Simulation summary

1. hydroxylated rutile SnO2(110), with 4.7 terminal OH and 4.7 bridging OH per nm², ordered monolayer of the silanetriol C12H28O3Si (O-H* + R-Si(OH)3 → O-Si(OH)2R* + H2O, R = dodecyl), 3.11 molecules per nm², 2 per cell: optB88-vdW on rev-vdW-DF2 geometries (remark: not checked against measurements; sensitive to the slab's thickness; the silanes aren't cross-linked) SAM formation energy per molecule vs the unfunctionalized surface and gas-phase precursor (negative if exothermic) -1.89 eV
2. bare Au(111), ordered monolayer of the carboxylic acid C12H22O2 (R-COOH → RCOO* + ½ H2, R = undec-10-enyl), 3.92 molecules per nm², 2 per cell: BEEF-vdW on rev-vdW-DF2 geometries (remark: not checked against measurements; without the herringbone reconstruction) SAM formation energy per molecule vs the unfunctionalized surface and gas-phase precursor (negative if exothermic) -0.21 eV, φ (uncoated substrate) 5.39 eV